{"compound": "Ti2Zn", "space_group": "Cmcm", "method": "r²SCAN", "interband contribution to ε2 at 0.5 eV": 34, "interband contribution to ε2 at 0.75 eV": 38, "interband contribution to ε2 at 1 eV": 39, "interband contribution to ε2 at 1.25 eV": 31, "interband contribution to ε2 at 1.5 eV": 29, "interband contribution to ε2 at 2 eV": 24}
{"compound": "rhodium metal (Rh)", "space_group": "P6_3/mmc, hexagonal", "method": "r²SCAN", "4d orbital population per Rh atom (occupied states)": 8.1, "Rh 4d-band center vs. EF (occupied states) [eV]": -3.17}
{"compound": "La2MgPt3Zn4", "space_group": "P-4m2", "method": "r²SCAN", "L* (CIELAB colour)": 79, "CIE a*": 2, "b*": 12, "C*": 12}
{"compound": "Nb6Mo5Si", "space_group": "Immm", "method": "r²SCAN", "wavelength of the dip in reflectivity [nm]": 390, "minimum reflectance of the dip [%]": 55}
{"compound": "Ag2Na2S4U", "space_group": "C2/m, monoclinic", "method": "r²SCAN", "density of states effective mass for electrons [m_0]": 3.4, "effective conduction band density of states (300 K) [cm⁻³]": 1.6e+20, "energy of the next same-spin conduction band above the lowest conduction band [eV]": 0.11, "spin splitting between the conduction band edges [eV]": 0.61, "hole mass [m_0]": 2.3, "hole density-of-states effective mass [m_0]": 2.9}
{"compound": "Nb5Ta11", "space_group": "Pm, monoclinic", "method": "r²SCAN", "single-crystal elastic constant C11 [GPa]": 269, "single-crystal elastic constant C12 [GPa]": 156, "single-crystal elastic constant C13 [GPa]": 157, "single-crystal elastic constant C22 [GPa]": 272, "single-crystal elastic constant C23 [GPa]": 158, "single-crystal elastic constant C33 [GPa]": 269}
{"compound": "CrCu6O8", "space_group": "Fm-3m, cubic", "method": "r2SCAN+U", "atomic volume [Å^3/atom]": 12.3}
{"compound": "CeCs2S6Sm2", "space_group": "C2/m, monoclinic", "method": "r2SCAN+rVV10 shifted to the HSE06 gap", "n(0)": 2.16, "high-frequency relative permittivity": 4.68, "real part of the complex refractive index at 589 nm": 2.32, "static electronic birefringence": 0.174, "refractive-index anisotropy at 589 nm": 0.267, "energy at which direct absorption first reaches 1 per micrometre [eV]": 2.66}
{"compound": "Ca4IrZn", "space_group": "C2/c", "method": "r²SCAN", "5d orbital population per Ir atom (occupied states)": 8.8, "Ir 5d-band center vs. EF (occupied states) [eV]": -2.09, "3d orbital population per Zn atom (occupied states)": 10, "Zn 3d-band center vs. EF (occupied states) [eV]": -7.26}
{"compound": "As2Cu2O4Te2Y", "space_group": "C2/m, monoclinic", "method": "r²SCAN", "interband contribution to ε2 at 0.5 eV": 6.2, "interband contribution to ε2 at 0.75 eV": 7.3, "interband contribution to ε2 at 1 eV": 6.9, "interband contribution to ε2 at 1.25 eV": 2.3, "interband contribution to ε2 at 1.5 eV": 2.3, "interband contribution to ε2 at 2 eV": 5.9}
{"compound": "Cu6TaNbTe8", "space_group": "P-4m2", "method": "r2SCAN+rVV10", "electric field gradient (EFG) Vzz at tantalum nuclei [×10²¹ V/m²]": 0.063, "electric field gradient asymmetry η at the tantalum nucleus": 0.00, "unsigned quadrupole coupling constant (QCC) of Ta [MHz]": 4.86, "highest nuclear quadrupole resonance frequency of tantalum [MHz]": 1.04, "electric field gradient (EFG) Vzz at niobium nuclei [×10²¹ V/m²]": -0.031, "electric field gradient asymmetry η at the niobium nucleus": 0.00}
{"compound": "C12H10Dy2O16", "space_group": "P-1", "method": "r2SCAN+rVV10", "mean atoms-in-molecules (AIM) basin volume for Dy [Å³]": 12.9, "mean atoms-in-molecules (AIM) basin volume for H [Å³]": 2.6, "mean atoms-in-molecules (AIM) basin volume for C [Å³]": 7.5, "mean atoms-in-molecules (AIM) basin volume for O [Å³]": 15.2}